With r2SCAN with HSE06 band edges, we obtain for the F self-interstitial (F$_{i}$) in tetragonal lanthanum oxyfluoride [P4/nmm, No. 129] (remark: further charges may be stable) a 0–0 transition energy for electron capture starting from charge state 0 of 5.25 eV, a relaxation energy for electron capture in charge state 0 of 1.70 eV, an average phonon energy for electron capture in charge state 0 of 49 meV, a lower limit on the Huang–Rhys factor for electron capture by a center of charge 0 of 34.9, a classical barrier for nonradiative electron capture in the 0 charge state of 1.84 eV and a luminescence peak if a centre of charge 0 captures an electron radiatively of 3.54 eV. With r2SCAN with HSE06 band edges, we obtain for C incorporated on the O sublattice (C$_{O}$) in X1-yttrium orthosilicate (Wyck. 4e, frac. coords [0.29, 0.07, 0.34]) a number of unpaired electrons (q = -2) of 0.00. With HSE06 hybrid DFT, we obtain for the (0001) surface plane of trigonal SrIr$_2$P$_2$ [P3$_2$21, No. 154] (outermost layer P, subsurface SrIr, from the bulk band edges) a CBM depth below vacuum of 3.11 eV. Calculations on the (11-20) surface of BiAlF6 [R-3] (ending in F over 2 F, from the bulk band edges) with HSE06 hybrid DFT yield a CBM depth below vacuum of 2.75 eV. With HSE06 hybrid DFT, we obtain for N on O's site in monoclinic HfO2 [P21/c] an E(+4/+2) - E$_{VBM}$ of 1.26 eV, an E$_{CBM}$ - E(+4/+2) of 4.43 eV, an E(+2/−1) - E$_{VBM}$ of 1.71 eV and an E$_{CBM}$ - E(+2/−1) of 3.97 eV. With r2SCAN meta-GGA, we obtain for the (401) surface plane of monoclinic V$_{12}$O$_{29}$ [C2/m, No. 12] (outermost layer O (out of VO), subsurface O, V (out of VO) and O) a specific surface energy of 0.23 J/m2. With r2SCAN+rVV10, we obtain for tetragonal SrCoGe [P4/nmm, No. 129] a calculated electronic band gap of 0.00 eV. Calculations on the (10-1) surface of Cu2RuO5 [C2/m] (ending in O over O) with r2SCAN meta-GGA yield an isotropic part of the surface stress tensor (positive for tension) of 0.2 N/m. Calculations on the (100) surface plane of monoclinic Sr$_2$GeF$_8$ [C2/m, No. 12] (outermost layer Sr, subsurface 3 F, from the bulk band edges) with r2SCAN meta-GGA yield a CBM depth below vacuum of 0.50 eV. With r2SCAN+rVV10, we obtain for a randomly substituted solid solution of Zn$_{0.244}$Mg$_{0.756}$Se [F-43m, No. 216] a volume per atom of 25.1 A^3/atom. With HSE06 hybrid DFT, we obtain for Sn incorporated on the In sublattice (Sn$_{In}$) in CuAu-I InAlAs$_2$ an E(+1/0) - E$_{VBM}$ of 1.53 eV and an E$_{CBM}$ - E(+1/0) of 0.00 eV. With r2SCAN meta-GGA, we obtain for a neutral vacant Au site (Va$_{Au}$) in gamma2-AuZn$_3$ (2a position, fractional coordinates 0, 0, 0, gold-rich environment) a ΔE$_f$ of 1.15 eV. With HSE06 hybrid DFT, we obtain for the (11-20) surface plane of rhombohedral MgMnGa$_2$O$_6$ [R3, No. 146] (outermost layer O, subsurface O, O and MgMnGa$_2$, from the bulk band edges) a CBM depth below vacuum of 4.54 eV. Calculations on the (110) surface plane of rock-salt rubidium fluoride [Fm-3m, No. 225] (outermost layer a half layer of RbF, subsurface RbF) with r2SCAN meta-GGA yield a change in distance of the outermost Rb atoms from the slab midplane on relaxation of -0.10 Å and a change in distance of the outermost F atoms from the slab midplane on relaxation of -0.17 Å. With HSE06 hybrid DFT, we obtain for F on O's site next to Ge on Ga's site in beta-Ga2O3 [C2/m] an E$_{bind}$ for Fermi level at the host's own trapped hole's level (energy released on pairing) of -0.86 eV, an E$_{bind}$ for Fermi energy at mid-gap (energy released on pairing) of -0.86 eV, an E$_{bind}$ for Fermi energy at the conduction band edge (energy released on pairing) of 0.14 eV and an E$_{bind}$ for neutral pair from neutral constituents (energy released on pairing) of 0.14 eV. Calculations on the (102) surface plane of chalcopyrite silver aluminum selenide (outermost layer Se, subsurface Ag$_2$Al$_2$Se$_2$, from the bulk band edges) with HSE06 hybrid DFT yield an ionization potential (IP) of 6.43 eV. With r2SCAN meta-GGA, we obtain for the (0001) surface plane of hexagonal RbAu$_5$ [P6/mmm, No. 191] (outermost layer a half layer of RbAu$_2$, subsurface 3 Au) a change in distance of the outermost Rb atoms from the slab midplane on relaxation of -0.02 Å and a change in distance of the outermost Au atoms from the slab midplane on relaxation of -0.09 Å. With r2SCAN meta-GGA, we obtain for the (010) surface plane of orthorhombic Li$_3$AuS$_2$ [Ibam, No. 72] (outermost layer Li, subsurface S, from the bulk band edges) a CBM depth below vacuum of 1.74 eV. With r2SCAN meta-GGA, we obtain for the (110) surface plane of cubic ZrRu$_3$C [Pm-3m, No. 221] (outermost layer a half layer of Ru, subsurface ZrRuC) a specific surface energy of 2.86 J/m2. With RPA+ on r2SCAN's orbitals, we obtain for Zn diffusing interstitially in diamond-cubic carbon (neutral charge state) (remark: At the lowest form the closed shell isn't the lowest electronic state; In r2SCAN, at the lowest form, the triplet lies only -0.04 eV from the closed shell before it relaxes, and no path was calculated in it; r2SCAN's gap at that k-point is only 0.16 eV in one structure, and the RPA is unsure at small gaps) a barrier height for migration in the [1 0 -1] direction of 1.72 eV. With r2SCAN+rVV10, we obtain for C8H7BaNO5 [P-1, triclinic] an overall nucleus-to-nucleus thickness of the 2D sheet of 6.99 Å, a bulk layer spacing d of 6.85 Å and a min. interlayer contact length of 2.03 Å. With DD-RSH-CAM, we obtain for Ti incorporated on the Si sublattice (Ti$_{Si}$) in sinoite (disilicon dinitride oxide) an E(0/−1) - E$_{VBM}$ of 4.80 eV and an E$_{CBM}$ - E(0/−1) of 3.33 eV. Calculations on a Sr-on-Bi antisite defect (Sr$_{Bi}$) in monoclinic Sr$_2$Bi$_2$O$_5$ [P2$_1$/m, No. 11] (Wyck. 2e, frac. coords [0.62, 0.25, 0.04]) with DD-RSH-CAM yield an E(+2/+1) - E$_{VBM}$ of 1.30 eV, an E$_{CBM}$ - E(+2/+1) of 2.77 eV, an E(+1/−1) - E$_{VBM}$ of 1.93 eV and an E$_{CBM}$ - E(+1/−1) of 2.14 eV. With r2SCAN with HSE06 band edges, we obtain for Tb incorporated on the Ca sublattice (Tb$_{Ca}$) in monoclinic Ca$_3$Al$_2$N$_4$ [C2/c, No. 15] (Wyck. 4e, frac. coords [0, 0.1, 0.25]) (remark: further charges may be stable) a non-4f unpaired-electron count for net charge +1 of 0.00 and a non-4f unpaired-electron count for net charge 0 of 1. Measurements on MgTi2O4 (spinel, Fd-3m) find a density of 4.05 g/cm³ (pycnometry). With r2SCAN+U, we obtain for tetragonal MgTi$_2$O$_4$ [I4$_1$/a, No. 88] a formation energy relative to the convex hull of 0.0 meV per atom and a theoretical density of 3.89 g cm⁻³. Calculations on F on S's site in RbSbS2 [P-1] (site 2i at 0.33 0.98 0.37, in the growth that favours it most) with r2SCAN+rVV10 with HSE06 band edges yield an E$_{form}$ (E$_F$ at midgap) of 0.67 eV. With r2SCAN with HSE06 band edges, we obtain for F incorporated on the Se sublattice (F$_{Se}$) in tetragonal Cu$_2$BeSiSe$_4$ [I-42m, No. 121] (in the growth limit that most favours this defect) an E$_{form}$ (E$_F$ at midgap) of 1.67 eV. Calculations on S incorporated on the F sublattice (S$_{F}$) in monoclinic Ba$_2$Mg$_3$F$_{10}$ [C2/m, No. 12] (lattice site 4i, frac. coords [0.37, 0, 0.26]) with r2SCAN with HSE06 band edges (remark: further charges may be stable) yield a number of unpaired electrons (q = +3) of 0.00, a number of unpaired electrons (q = +2) of 1, a number of unpaired electrons (q = +1) of 0.00, a number of unpaired electrons (q = 0) of 1 and a number of unpaired electrons (q = -1) of 0.00. With HSE06 hybrid DFT, we obtain for the (001) surface plane of monoclinic Ag$_2$Al$_2$TeS$_3$ [C2, No. 5] (outermost layer Ag, subsurface Te, from the bulk band edges) an ionization potential (IP) of 6.20 eV. With r2SCAN+rVV10 with HSE06 band edges, we obtain for interstitial H in SnO [Pmn21] a spectral width of the emission at T = 300 K (h⁺ capture, initial q = -1) of 0.40 eV. Calculations on the (111) surface of FeSbO4 [Cmmm] (ending in 2 O over FeSb, from the bulk band edges) with r2SCAN+U yield an ionization potential (IP) of 7.65 eV. With r2SCAN+rVV10 with HSE06 band edges, we obtain for Tm incorporated on the W sublattice (Tm$_{W}$) in 2H-tungsten ditelluride (remark: further charges may be stable) a 0–0 transition energy for electron capture starting from charge state 0 of 0.82 eV, a relaxation energy for electron capture in charge state 0 of 0.10 eV, an average phonon energy for electron capture in charge state 0 of 14 meV, a lower limit on the Huang–Rhys factor for electron capture by a center of charge 0 of 7.4, a classical barrier for nonradiative electron capture in the 0 charge state of 1.28 eV and a luminescence peak if a centre of charge 0 captures an electron radiatively of 0.72 eV.